Calculated properties

Ti₄NbReIr₂ (No. 166)
functional: LDA
density of states within about 0.4 eV of the Fermi level: 0.651 states/eV per atom